DFT results

At the r²SCAN level, an O atom (bonded to 1 In, 2 Ga and 2 Zn; 3.25 Å from the defect) at interstitial H (charge +1; as a hydroxyl; nearest metals Zn at 2.3 Å, In at 2.5 Å, Zn at 2.6 Å, Ga at 2.6 Å and Zn at 2.8 Å) in amorphous InGaZnO$_4$ (remark: not checked against measurements; a learned potential made the glass; without the cell's charged background, about 0.2 eV higher per unit of positive charge; with the core hole its sign may differ) shows an initial-state ΔBE(O 1s) vs. the O mean in the defect-free film of -0.15 eV and a change in the atom's initial-state O 1s binding energy on introducing the defect of -0.06 eV.